{"compound": "isolated slab with 3 metal-atom layers built from bulk antipolar Pbca HfO₂ in the (211) orientation", "system": "indexed on a 10.0 × 5.2 × 5.0 Å cell, bare", "method": "r²SCAN+rVV10", "remark": "not checked against measurements", "surface stress component parallel to the 7.25 Å lattice vector (positive = tensile) [N/m]": 3.91, "surface stress component perpendicular to the 7.25 Å axis (positive in tension) [N/m]": 4.08, "unsigned shear surface stress along the cell's 7.25 Å side [N/m]": 0.15}